HCl-modified Si(100) (3.4 HCl nm⁻² added to the bare p(2×2) buckled-dimer surface), recoil ejection of Cl from the surface, kick along the outward normal to the Cl atom, which has 1 Cl-Si bond to the surface and is outermost, 1.18 nm² cell at 0 K by RPBE on r2SCAN geometries (remark: the same calculation in r2SCAN missed its lab check on differences between elements' cohesive energies) -> vertical dissociation energy for removing a neutral chlorine atom at fixed geometry 3.87 eV